Computed values

h-boron nitride in P6_3/mmc, vacancy on the boron sublattice complexed with substitutional aluminum on the boron site by HSE06 (remark: v_B can rearrange into a lower defect) -> Eb (Al_{B}^× + V_{B}′ -> (Al_{B}-V_{B})′, energy cost of separating the pair) 1.41 eV